At the r2SCAN+D3(BJ) level, TaW3S2Se6 (P-6m2) (remark: doubtful: it includes the strain energy of another functional's geometry) shows a formation energy of -0.77 eV per atom.

According to EAM (force field), Ag5Ti2 (R-3m, rhombohedral) has an atomic volume of 17.4 Å³/atom.